Simulation summary

formula	space group	functional	result
monoclinic Li2P3	C2/m, #12	LDA	volume per atom 18.1 Å3/atom
monoclinic MnCuV2O7	C2, #5	SevenNet-l3i5 (machine-learned potential)	bulk elastic modulus 50 GPa